compound & space group & system & functional & energy in LDA above the mixture of its competing phases [meV per atom] \\
\hline
LiNb2O5 & Cmcm & compare: mixture & LDA against the same mixture relaxed again & 55 \\